First-principles data

When the oxygen–tin complex (Oᵢ–Sn_Hf) in monoclinic HfO₂ is calculated with PBE0 (remark: the host may rearrange around Sn_Hf–O_i(-4)), the E_bind ((Sn_Hf–Oᵢ)⁴⁻ formed from Sn_Hf²⁻ + Oᵢ²⁻, positive if bound) is -0.13 eV.